Within DFT-PBEsol, a neutral O vacancy (next to 1 Mo) in WMoO6 (P4mm) (32-atom cell) (remark: doubtful) is found to have a net spin magnetic moment per cell of 0.446 μB and a maximum local spin moment of 0.144 μB.
Within optB86b-vdW, a two-dimensional crystal of monoclinic WMo2S6 (#8) (2 layers) (remark: doubtful) is found to have an ionization potential of 5.46 eV.
Within DFT-PBE, a sheet of SnGeTe4 (remark: doubtful: it includes the strain energy of another functional's geometry) is found to have an enthalpy of formation of 0.03 eV per atom.
Within HSE06+D4, the (010) facet of orthorhombic Cd2SiO4 (#55) (14.6 Å film) is found to have an ionization potential of 5.98 eV.
Within PET-OMat-S (machine-learned potential), orthorhombic MgScB4 (#71) is found to have a Hill shear modulus of 165.4 GPa, a Young's modulus (Voigt–Reuss–Hill average) of 371.6 GPa, an ω_max(Γ) of the simulation cell of 782.0 1/cm, a mixing enthalpy with respect to P6/mmm MgB2 and P6/mmm ScB2 of 9.824 meV/atom, a polycrystalline Poisson's ratio ν (Hill average) of 0.123 and a longitudinal wave speed c_L in a polycrystal of 11.03 km/s.
The (010) facet of orthorhombic GeSnO4 (#65) (13.1 Å film) was studied in PBE+D3(BJ), where its calculated band gap equals 0.88 eV.
Na substituting for Zr (site 2 of 2) in Zr3Ta2C5 (C2/m) (1 in 9) was studied in DFT-PBE (remark: doubtful), where its energy of substitution equals 4.63 eV.
Within DFT-PBE, the (11-20) facet of 2H-ZnSe (10.1 Å film) is found to have an ionization potential of 5.80 eV. Measurements on ZnSe (phase not stated) find an ionisation energy of 6.82 eV (photothreshold).